Calculations on a Mg-on-Al substitution in rhombohedral lanthanum aluminium oxide (space group R3̄c, rhombohedral) (most stable configuration of each charge state) with DD-r2SCAN (remark: rough, as the host's stress is far from linear; not checked against measurements) yield a linear pressure coefficient of ε(0/-1) − E_VBM of -3 meV/GPa and a pressure dependence of the (0/-1) level depth below EC, d(EC − ET)/dP of -5 meV/GPa.
With RPBE, we obtain for a single adatom of Mo on W(110) with one quarter of its top-layer sites taken by Co (remark: not checked against measurements; the added element's arrangement is assumed) an Ed (hopping, easiest direction) of 1.110 eV and an energy barrier for the exchange mechanism with a surface atom of 1.687 eV.
Calculations on gaseous BCl(NEt2)⁻ (singlet, anion of: chloro(diethylamido)boron) with ωB97X-D3(BJ) yield a Hirshfeld partial charge on boron of -0.35 e, a Hirshfeld partial charge on chlorine of -0.33 e and a stockholder (Hirshfeld) charge of the diethylamido ligand of -0.32 e.
With HSE06-D3(BJ)//r2SCAN+rVV10, we obtain for the reaction Sr(Me2amd)* + F* → Sr vacancy + SrF(Me2amd)(g) (Me2amd = N,N'-dimethylacetamidinate) at a top Sr atom (originally bonded to 7 F) on (111) SrF₂ surface (in-plane supercell area: 1.29 nm2) (remark: not checked against measurements) a ΔE_des of the etch product of 5.77 eV.
Calculations on Au₄Ca₃ (space group R3̄, rhombohedral) (r2SCAN-relaxed structure) with r2SCAN + Boltzmann transport with a constant relaxation time (remark: this method missed its lab check on Hall coefficients for a constant mean free path) yield an ordinary low-field Hall coefficient RH for B ∥ a at 295 K (negative for electrons) of -2.33 ×10⁻¹⁰ m³/C, a low-field ordinary RH (295 K, H ∥ c) of -4.92 ×10⁻¹⁰ m³/C and an ordinary Hall effect (OHE) coefficient averaged over orientations at 295 K (weak field, negative for electrons) of -3.20 ×10⁻¹⁰ m³/C.
Calculations on the gas-phase reaction BaI2 → BaI + I with a collision-limit estimate on ωB97M-V//PBE0-D3(BJ) (remark: not checked against measurements) yield a log₁₀ of the upper-bound high-pressure-limit rate coefficient in s⁻¹ at 200 °C of -24.6, a log₁₀ of the upper-bound high-pressure-limit rate coefficient in s⁻¹ at 300 °C of -17.6 and a log₁₀ of the upper-bound high-pressure-limit rate coefficient in s⁻¹ at 400 °C of -12.7.
With harmonic transition-state theory on rev-vdW-DF2, we obtain for CCO* → CO* + C* on Mo(111) (remark: this method missed its lab check on barriers) a log10 of the forward rate constant in s⁻¹ at 200 °C of 5.8, a log10 of the forward rate constant in s⁻¹ at 300 °C of 7.1, a log10 of the forward rate constant in s⁻¹ at 400 °C of 8.0 and a log10 of the backward rate constant in site⁻¹ s⁻¹ at 300 °C and unit coverages of 11.2.
With r2SCAN+rVV10, we obtain for a bilayer of GaSe-type In2SSe (Se-In-In-S from the bottom) on InSe with its upper layer shifted 5/6 of the cell's long diagonal from AbbA AbbA stacking (sites lettered from the bottom, anions in capitals, strained to a common lattice, AbbA BccB is at 1/3) (remark: not checked against measurements) a ΔE vs. AbbA BccB stacking of 52.05 meV per unit cell, a vertical separation between the closest atomic planes of neighboring layers of 3.558 angstrom and an electrostatic potential of the top vacuum region relative to the bottom one of -175.3 mV.